Calculated properties

Formula	Space group	Method	Result	measured
ThPaN3	Pnma	HSE06	calculated least direct gap 3.20 eV; calculated band gap with spin-orbit coupling 2.97 eV; calculated least direct gap with spin-orbit coupling 2.97 eV	-
As10Cs13In6Nb2	P-1, #2	HSE06	calculated least direct gap 0.70 eV	-
Na2FeSnS4	I-4	HSE06	calculated least direct gap 2.56 eV; calculated band gap with spin-orbit coupling 2.43 eV	NaSn0.5Fe0.5S2 (alloy, trigonal, R-3m): band gap = 1.5 eV (powder)
C12H15N3S2	Cc, #9	HSE06	calculated least direct gap 3.85 eV; calculated band gap with spin-orbit coupling 3.83 eV	-
Ag5AsF2O4	Amm2, #38	HSE06	calculated least direct gap 1.52 eV; calculated band gap with spin-orbit coupling 1.15 eV; calculated least direct gap with spin-orbit coupling 1.49 eV	-
AgScSe3Sn	Cmcm, #63	HSE06	calculated least direct gap 1.82 eV; calculated band gap with spin-orbit coupling 1.32 eV; calculated least direct gap with spin-orbit coupling 1.76 eV	-
Ba(SeH)F	Amm2	HSE06	calculated least direct gap 3.78 eV; calculated band gap with spin-orbit coupling 3.75 eV	-
Br9Ge2HgRb3	P-3m1, #164	HSE06	calculated least direct gap 1.35 eV; calculated band gap with spin-orbit coupling 1.03 eV; calculated least direct gap with spin-orbit coupling 1.35 eV	-